When reconstructed, F-bearing fluorinated monoclinic HfO2(-111) after substitution of F for O (4.6 O sites per nm², 2 F per site) (1.31 nm² cell) is calculated with RPBE//r²SCAN+rVV10 (remark: a rebuilt layer, which a real surface needn't reach), the vacuum level shift relative to the unmodified surface, referenced to the electrostatic potential deep in the slab is -0.30 eV.
When gaseous GaF2(NH2) (name: amidodifluorogallium) is calculated with binary-encounter-Bethe (BEB) theory on Hartree-Fock orbitals with an ωB97M-V threshold (remark: not checked against measurements), the total electron impact ionisation cross-section at 100 eV is 6.70 Å², the total electron impact ionisation cross-section at 200 eV is 6.10 Å², the total electron impact ionisation cross-section at 500 eV is 4.10 Å² and the total electron impact ionisation cross-section at 1000 eV is 2.66 Å².
When Ti on Ta's site in B-Ta2O5 [C2/c] is calculated with r2SCAN, the net atomic charge of Ti from Bader analysis, defect charge state -1 is 2.36 e and the net atomic charge of Ti from Bader analysis, defect charge state -2 is 2.17 e.
We ran PBE0-D3(BJ)//ωB97X-D3(BJ) on the gas-phase dissociation TiCpCl → TiCp + Cl (remark: not checked against measurements; a ground state's spin is unsure) and found that its bond dissociation energy D_0 is 5.44 eV.
We ran r²SCAN+rVV10 on SiH(NMe2)3 adsorbed on amorphous Al2O3 with 7.2 OH per nm² (coverage 0.90 per nm², intact) (remark: one small patch, and a learned potential made the glass; the surface is metastable, as it has a lower form) and found that its q_ads (Bader, net) is 0.07 e and its change in vacuum level on adsorption is -1.14 eV.
We ran rev-vdW-DF2 on an ordered monolayer of the thiol C12H26S (R-SH → RS* + ½ H2, R = dodecyl) on W(110) (clean surface) (3.54 molecules per nm², 1 per cell) (remark: not checked against measurements) and found that its reaction energy per molecule relative to the uncoated surface and gas-phase molecules (negative = favorable) is -3.36 eV, its ΔE_rxn per unit area (vs uncoated surface + gas, negative if exothermic) is -11.9 eV/nm² and its Φ_bare is 5.06 eV.
We ran HISS on an interstitial H2 molecule in amorphous In-Zn oxide (In:Zn = 1:2) (mean over sites beside voids) (remark: a learned potential made the glass; not checked against measurements) and found that its barrier height of the easiest single hop taking H2 to one H on metal and an OH group, charge state 0 is 0.47 eV and its lowest single-hop diffusion barrier for H2 (q = 0) is 1.15 eV.
We ran RPBE on Ar on Co's site at the basal ⟨a⟩ edge dislocation in Co (cobalt metal) [P63/mmc] (Burgers vector 1/3⟨11-20⟩, line along ⟨1-100⟩, glide plane (0001), one defect per 8.7 Å of line) and found that its d_NN(Ar) in the bulk is 2.63 Å, its Löwdin atomic charge on Ar (bulk) is 0.28 e and its Hirshfeld moment on the Ar atom in the bulk crystal is 0.05 μ_B.
When a free-standing 1.18 nm thick (111) film of Mo [Im-3m] (13 atomic layers, 300 K, current along [1-21]) is calculated with PBEsol on rescaled r²SCAN geometries (remark: not checked against measurements), the ballistic conductance per unit width G/W is 7.68 G₀/nm, the area-specific ballistic conductance G_bal/A is 0.507 ×10¹⁵ S/m², the ballistic conductance per unit area relative to bulk is 0.396 and the conductivity relative to bulk at the same constant relaxation time is 0.146.
We ran r²SCAN+rVV10 on layered hexagonal Al0.83Sc0.17N alloyed with In (16.7% of the cation sublattice), flat layers imposed (stress-free, one quasi-random Al32Sc8In8N48 cell) and found that its mean Bader net atomic charge on aluminum is 2.51 e, its mean Bader net atomic charge on indium is 1.63 e, its mean Bader net atomic charge on scandium is 1.89 e and its mean Bader net atomic charge on nitrogen is -2.26 e.
When a substitutional H impurity at the Te site in monoclinic arsenic(III) telluride (on the 4i site with 3 As neighbours at a mean 2.80 Å) is calculated with r²SCAN+rVV10 with HSE06 band edges (remark: a lower state may be missing; spin-orbit coupling matters here, and is left out; this method missed its lab check), the (+1/−1) charge transition level above the VBM is 0.59 eV and the (+1/−1) charge transition level below the CBM is 0.17 eV.
We ran r²SCAN+rVV10 on Si-doped monoclinic ZrO2 (P21/c) with 6.25% of cation sites doped and uncompensated O vacancies on 3.12% of O sites (stress-free, one quasi-random Zr30Si2O62 cell) and found that its mean Bader net atomic charge on silicon is 2.14 e, its mean Bader net atomic charge on zirconium is 2.66 e and its mean Bader net atomic charge on oxygen is -1.36 e.
We ran HSE06 on a Si dangling bond (backed by two Si and one Ge) with added F near the interface of SiO2 on Si0.75Ge0.25(110) strained to Si (0.9 Å into the Si0.75Ge0.25 from interface 2) (remark: one site in one model; the site was built around H, so may be tight; a lower structure may be missing; not checked against measurements) and found that its E_pass (vs. F2 molecules, E_F at Si0.75Ge0.25 midgap, exothermic if negative) is -4.52 eV and its passivation reaction energy (negative if exothermic) from HF, releasing 1/2 H2 (Fermi level at mid-gap of Si0.75Ge0.25) is -1.62 eV.
When interstitial As in AlSb (aluminium antimonide) [F-43m] is calculated with HSE06 (remark: a lower state may be missing; this method missed its lab check), the max. stable charge state q is 1 e and the lower end of the stable charge-state range is -1 e.
We ran r2SCAN on a substitutional Mo impurity at the Si site in 4H-carborundum [P63mc] (on the quasi-cubic site of Si, net spin 1 μB at charge +1 and 2 μB at charge 0) (remark: this method missed its lab check) and found that its (+1/0) charge transition level above the VBM is 0.88 eV and its (+1/0) charge transition level below the CBM is 1.73 eV.
We ran rev-vdW-DF2//r²SCAN+rVV10 on the etch step (*Si)2(*SiCl)Si• + Br2(g) → (*Si)2(*SiCl)SiBr + Br(g) (the dangling bond taking Br from Br2) on Si(100)-(2×1) passivated with one Cl per dimer atom (two per dimer) (1.18 nm² cell) (remark: not checked against measurements; without the halogen atom's spin-orbit coupling) and found that its net reaction energy including product desorption, relative to the separated reactants is -1.19 eV and its energy change from the separated reactants to the products as adsorbed, desorption not included is -1.61 eV.